## Ga5TiO4 [P21/c]
DFT-r2SCAN results
formation energy: -1.7 eV atom⁻¹

## NaMn6O8(PO4) [I41/acd]
DFT-HSE06 results
computed minimum direct band gap: 2.69 eV
mass per unit volume: 4.61 g cm⁻³

## B5O3N3 [Cc]
DFT-HSE06 results
computed electronic band gap: 5.8 eV

## AlMo3N5 [P-31m]
DFT-r2SCAN results
mass per unit volume: 6.98 g cm⁻³
E_compound − E_competing phases: 103 meV/atom
atomisation energy per atom: 5.63 eV atom⁻¹
electronic DOS g(EF): 0.10 per eV per atom